Simulation summary

GaHfTe (space group P4/nmm) by r2SCAN+D4 → K0 96 GPa
CNRe2W2 (space group P-6m2) by DFT (PBEsol) → K0 403 GPa
GaNbO8Zr2 (space group I-42m) by r2SCAN meta-GGA → K0 222 GPa
Bi4La2O9 (space group C2) by r2SCAN meta-GGA → K0 78 GPa
CaLa4Ti4O15 (space group P-3c1) by DFT (PBEsol) → K0 170 GPa
Ag2BGaTe4 (space group I-4) by r2SCAN meta-GGA → K0 53 GPa
CdO3Te (space group Pbca) by r2SCAN+rVV10 → K0 44 GPa
Cu3GeO4 (space group R3m) by r2SCAN meta-GGA → K0 102 GPa